| crystal | symmetry | system | method | remark | ⁷⁵As nuclear quadrupole coupling constant [MHz] |
|---|---|---|---|---|---|
| zinc-blende GaAs | F-43m | F on As's site, charge +1, spin 1/2, about Cs symmetry, nucleus: As with 4 Ga at 2.45 Å, 6.19 Å from the atom with the most spin, mean of 2 alike | r²SCAN on HSE06 geometries | this charge is never the stable one; rough, as it's sensitive to the k-mesh | -3.66 |